First-principles data

Ga$_3$AlS$_4$ (P2$_1$/m, #11) was studied in r2SCAN, averaged at 300 K, where its mean hole effective mass m$_h$* equals 0.76 m₀.
zinc molybdenum oxide (ZnMoO$_4$) (Fd$\bar{3}$m, #227) was studied in r2SCAN, averaged at 300 K, where its mean hole effective mass m$_h$* equals 2.29 m₀.
Within a calculation of effective masses (r2SCAN on HSE06's structure, without spin-orbit coupling), RaAc$_2$Sn$_2$GeO$_{10}$ (P4/mmm, #123) is found to have a mean hole effective mass m$_h$* of 2.00 m₀, an electron effective mass for density of states calculations of 0.27 m₀, a lightest principal electron mass of 0.26 m₀, a m*$_e$ along the heaviest axis of 0.32 m₀, a splitting between the lowest and next conduction bands at the conduction band minimum of 1.07 eV and a DOS effective mass m$_d$* for holes of 4.36 m₀.
Within r2SCAN+D4, averaged at 300 K, HfAsI (Pmmn, #59) is found to have a mean hole effective mass m$_h$* of 0.24 m₀.